DFT results

## Zn2As2O7 in C2/c, monoclinic
r2SCAN results
lattice thermal conductivity along the a axis at 300 K from the Boltzmann transport equation with r2SCAN: 1.85 W/m-K
b-axis κ_l at T = 300 K obtained by solving the BTE with the r²SCAN functional: 2.32 W/m-K
lattice thermal conductivity κ_L in the c direction at 300 K from the phonon BTE with the r2SCAN functional: 2.88 W/m-K
phonon MFP at 50% of cumulative κ_L at 300 K from the Boltzmann transport equation with r2SCAN: 19.7 nm
directionally averaged lattice thermal conductivity κ_l at 300 K for a monoisotopic composition (Peierls–Boltzmann equation, r2SCAN): 2.41 W/m-K
4ph scattering rate Γ_4ph normalised by the total rate for heat-carrying modes at 300 K (BTE with r2SCAN force constants): 27.8 %

## cubic Cu3N
r2SCAN results
heat of formation: 0.24 eV atom⁻¹
experiment: formation enthalpy = 75 kJ/mol, or 0.194 eV/atom (298 K)

## MgScAlO4 in R3m, rhombohedral
HSE06 results
ε_s: 11.5

## α-VIr in Cmmm
r2SCAN results
modulus of rigidity (G): 132 GPa
Young's modulus: 342 GPa

## MgNi3Si2 in Imma, orthorhombic
r2SCAN results
D_calc: 5.52 g cm⁻³
formation energy with respect to competing phases: 19 meV atom⁻¹
cohesive energy E_c: 4.65 eV atom⁻¹
D(E_F): 0.24 per eV per atom

## LaAgOS in P4/nmm, tetragonal
HSE06 results
calculated E_g (direct): 2.38 eV
calculated energy gap including spin-orbit interaction: 2.35 eV

## InSe3 in P1, triclinic
r2SCAN results
bulk elastic modulus: 13 GPa

## Hg3BeTe4 in P-43m, cubic
r2SCAN results
heat of formation: -0.23 eV atom⁻¹

## Ce2NiRu3Si4 in P-4m2
r2SCAN results
D_calc: 7.47 g cm⁻³
formation energy with respect to competing phases: 34 meV atom⁻¹
cohesive energy E_c: 5.90 eV atom⁻¹
D(E_F): 0.61 per eV per atom

## EuGd3S4 in Pmmm, orthorhombic
r2SCAN results
phonon MFP at 50% of cumulative κ_L at 300 K from the Boltzmann transport equation with r2SCAN: 480.7 nm
4ph scattering rate Γ_4ph normalised by the total rate for heat-carrying modes at 300 K (BTE with r2SCAN force constants): 36.5 %

## Mg6ZnMnO8 in P4/mmm, tetragonal
r2SCAN+U results
modulus of rigidity (G): 114 GPa
Young's modulus: 278 GPa

## Sc6O in P-31m, trigonal
r2SCAN results
net spin moment: 0.00 Bohr magnetons per atom

## La2GeSi2 in Cmcm, orthorhombic
r2SCAN results
D_calc: 5.65 g cm⁻³
formation energy with respect to competing phases: 16 meV atom⁻¹
cohesive energy E_c: 5.01 eV atom⁻¹
D(E_F): 0.49 per eV per atom

## BaSnSb2 in P21/m
r2SCAN+rVV10 results
bulk elastic modulus: 36 GPa

## Ag2TiIn in Fm-3m, cubic
r2SCAN results
modulus of rigidity (G): 24 GPa
Young's modulus: 67 GPa

## ZnAlAsSe in Pmm2
r2SCAN results
heat of formation: -0.70 eV atom⁻¹

## La4CoSn in C2/m, (010) surface, no spin
PBEsol results
specific surface energy: 0.80 J m-2

## MoPt3 in Pmmn, (021) surface
r2SCAN results
work function Φ: 5.24 eV

## Be2InSbN4 in Pmn21, orthorhombic
HSE06 results
calculated E_g (direct): 2.70 eV

## ThIr2Si2 in P4/nmm, (100) surface
r2SCAN results
work function Φ: 4.23 eV

## Cs2HgAsI6 in Fm-3m, cubic
r2SCAN+rVV10 results
charge-current spin polarization P_j (majority spin positive): 0.00 %
rms Fermi velocity: 7.44 10⁵ m/s
min. plasma freq. over all directions: 2.72 eV
ρ_0λ: 52.1 10⁻¹⁶ Ω m²
(ρλ)_min (best transport axis): 52.1 10⁻¹⁶ Ω m²
worst-axis ρλ product: 52.1 10⁻¹⁶ Ω m²

## Sc2V3O8 in Cmc21, orthorhombic
r2SCAN results
D_calc: 4.22 g cm⁻³
formation energy with respect to competing phases: 58 meV atom⁻¹
cohesive energy E_c: 6.52 eV atom⁻¹

## post-perovskite CaPtO3
HSE06 results
calculated E_gap: 3.11 eV

## Zr8O3N in P2/m, temperature: 300
r2SCAN results
4ph scattering rate Γ_4ph normalised by the total rate for heat-carrying modes at 300 K (BTE with r2SCAN force constants): 3.6 %
phonon MFP at 50% of cumulative κ_L at 300 K from the Boltzmann transport equation with r2SCAN: 55.2 nm
r2SCAN isotope effect P = (κ_pure − κ_nat)/κ_nat on the lattice thermal conductivity at 300 K: 10.76 %

## LaSbO4 in P21/c
r2SCAN results
calculated E_g (direct): 3.05 eV

## KGaTe2 in I-42d
HSE06+D3 results
volume per atom: 33.3 A^3/atom

## Ti3NbAl2 in P-3m1, trigonal
r2SCAN+rVV10 results
modulus of rigidity (G): 69 GPa
Young's modulus: 176 GPa

## Lu2Se in P63/mmc, hexagonal
r2SCAN results
calculated E_gap: 0.00 eV

## Ni7Sn8 in P2/m, (10-1) surface, no spin
r2SCAN results
work function Φ: 4.32 eV

## Ta5WSe2 in P4mm, tetragonal, spin polarization neglected
r2SCAN+rVV10 results
D_calc: 14.00 g cm⁻³
cohesive energy E_c: 7.33 eV atom⁻¹
D(E_F): 0.315 per eV per atom

## ZnGeAsP in Cc, monoclinic, temperature: 600, bands: hse06, carriers: electrons, doping: 19
AMSET without the carriers' screening of phonons (r2SCAN's bands fitted to HSE06's, with spin-orbit coupling) results
electron POP scattering rate at 600 K (undoped crystal): 15.3 per ps
n-type Seebeck coefficient S (10¹⁹ cm⁻³, 600 K, AMSET): -346 μV/K

## In7Sn2 in P-31m, trigonal
Meep, on r2SCAN results
WGP ER (λ = 248 nm): 14.1 dB
wire-grid polarizer transmittance at 248 nm: 52 %